Crystal, Space group, Case, Theory, Remark, Result
HfO₂ in the tetragonal P42/nmc phase with 12.5% tin substitution on the cation sublattice, -, "σ = 0, single SQS configuration, Hf₂₈Sn₄O₆₄", r2SCAN+rVV10, "the tetragonal cell is distorted, and is tetragonal only on average", effective number of nearest neighbors of Sn 5.7; average bond distance of Sn to its bonded neighbors 2.062 Å; effective number of nearest neighbors of Hf 6.4; average bond distance of Hf to its bonded neighbors 2.127 Å; effective number of nearest neighbors of O 3.2; average bond distance of O to its bonded neighbors 2.119 Å
β-Si₃N₄(0001) with mixed NH₂ (6.0 per nm²) and NH (6.0 per nm²) termination, -, "reaction N-H* + Ta(NtBu)(NEt2)3 → N-Ta(NtBu)(NEt2)2* + HNEt2 (first ligand exchange), 1.50 nm² slab cell", rev-vdW-DF2//r2SCAN+rVV10, r2SCAN+rVV10 missed its lab check on barriers, transition-state energy relative to the adsorbed state 1.45 eV; transition state energy with respect to the isolated reactants 0.63 eV; reverse barrier height with respect to the products in their adsorbed state 0.50 eV
displacement of H₂O from [In(NH₃)₂(H₂O)₄]³⁺ by NH₃ to form [In(NH₃)₃(H₂O)₃]³⁺ in aqueous solution, -, -, ωB97M-V/C-PCM//B3LYP-D4 with no outer waters, the same calculation in ωB97M-V/SMD missed its lab check, log10 of the association constant at 25 °C 8.3
non-crystalline In-Zn oxide of metal composition In:Zn = 1:3, -, "O atom (bonded to 2 In and 2 Zn; 2.11 Å from the defect) at an O vacancy holding two H (charge +2; as one H on metal and a hydroxyl; the missing O was bonded to 1 In and 3 Zn; nearest metals Zn at 2.0 Å, Zn at 2.3 Å, Zn at 2.4 Å, In at 2.4 Å and Zn at 3.2 Å)", LAK on r2SCAN geometries, such values missed their lab check; a learned potential made the glass, ¹⁷O QCC (C_Q) -1.14 MHz
zinc-blende AlAs, F-43m, interstitial Na, DD-RSH-CAM + a hydrogenic model with r2SCAN's band mass, a lower state may be missing; this method missed its lab check, (+/0) charge transition level above the VBM 2.19 eV; (+/0) charge transition level below the CBM 0.04 eV
gas-phase reaction Ta(NtBu)H(NEtMe)2 → Ta(NtBu)(NEtMe) + HNEtMe, -, -, CCSD(T)//PBE0-D3(BJ), not checked against measurements, reaction enthalpy at 298 K 321.8 kJ/mol
gas-phase DEA channel ZrCl₄(NH₃) + e⁻ → ZrCl₄⁻ + NH₃, -, -, r2SCAN-D4//ωB97X-D3(BJ), not checked against measurements, 0 K thermochemical limit for the reaction -0.61 eV
Zn/Zr co-substituted wurtzite AlN with cation-site fractions of 8.33% Zn and 8.33% Zr, -, "(0001) layer biaxially strained by +2%, one Al₄₀Zn₄Zr₄N₄₈ quasirandom cell, no configurational averaging", r2SCAN, not checked against measurements, unit-cell parameter a 3.232 Å; lattice constant c 4.946 Å
loss of H⁻ from IrO₂H on gas-phase electron attachment to leave neutral IrO₂, -, -, ωB97M-V//ωB97X-D3(BJ), not checked against measurements, 0 K thermochemical limit for the reaction 2.64 eV
product complex of the gas-phase protolysis Mo(CH2CHCH2)Cp(CO)2 + HCl → Mo(CH2CHCH2)Cl(CO)2 + CpH, -, singlet state, r2SCAN-D4//ωB97X-D3(BJ), not checked against measurements, H − H(separated reactants) at 298 K 24.4 kJ/mol
electron-impact cracking of CrF₂ gas to CrF⁺ + F + 2e⁻, -, -, B2GP-PLYP-D3(BJ)//ωB97X-D3(BJ), not checked against measurements, 0 K thermochemical limit for the reaction 13.11 eV
gaseous WFCl⁻, -, "quartet, anion of: chlorofluorotungsten", ωB97X-D3(BJ), a ground state's spin is unsure, charge on the W atom from Hirshfeld population analysis (HPA) -0.28 e; charge on the F atom from Hirshfeld population analysis (HPA) -0.33 e; charge on the Cl atom from Hirshfeld population analysis (HPA) -0.39 e; unpaired spin population on tungsten from Hirshfeld analysis 2.85; unpaired spin population on fluorine from Hirshfeld analysis 0.06; unpaired spin population on chlorine from Hirshfeld analysis 0.09